DFT results

formula & space group & theory & remark & result & expt. \\
\hline
Ag2InGaTe2Se2 & C2 & a photodiode's simulation (drift-diffusion, with HSE06's gap and AMSET on r2SCAN's bands) & - & photodiode bandwidth 21.14 GHz; bandwidth-efficiency product 21.13 GHz; saturation current density 1660.5 A/cm²; quantum efficiency at 780 nm 100 % & - \\
WRu3 & #194 & DFT (r2SCAN) & - & width of the hyperbolic range of photon energy 0.00 eV; chroma C* 1; lightness L* 83; redness a* -1; yellowness b* 0.0; least plasma energy over polarisations 5.01 eV & - \\
RhTe6Cl3 & #167 & HSE06+D3 & - & calculated least direct gap 1.75 eV; density 5.95 g/cm³; energy above competing phases 1 meV/atom & - \\
(015)-oriented HfZr7 surface & #71 & DFT (r2SCAN) & - & surface energy 1.94 J/m2 & - \\
Sc5Bi2 & #62 & DFT (PBEsol) & - & formation energy -0.32 eV/atom & - \\
CdGe2As2 & #166 & phonons alone in r2SCAN, at 300 K & - & mean free path of electrons at 300 K in r2SCAN, with any correction for spin-orbit coupling 7.8 nm; phonon-limited resistivity at 300 K 22.60 μΩ cm & - \\
Bi4Ta2O11 & #2 & hybrid DFT (HSE06) & - & calculated least direct gap 4.14 eV; calculated band gap with spin-orbit coupling 3.76 eV; density 9.16 g/cm³; energy above competing phases -1 meV/atom & Bi4Ta2O11 (phase not stated): density = 9.306 g/cm³ (from XRD lattice parameters) \\
Ta6Nb5Rh & #71 & DFT (r2SCAN) & - & volume 17.6 Å³/atom & - \\
La2Pd6H & #225 & DFT (r2SCAN) & - & magnetic moment 0.00 μB/atom & - \\
petedunnite (CaZnSi2O6) & #15 & DFT (r2SCAN) & without LO-TO splitting & highest zone-center phonon 1050 cm-1 & - \\
CuInVO5 & #14 & r2SCAN+U & - & magnetic moment 0.00 μB/atom & - \\
SrCoAl4 & #51 & DFT (r2SCAN) & - & formation energy -0.36 eV/atom & - \\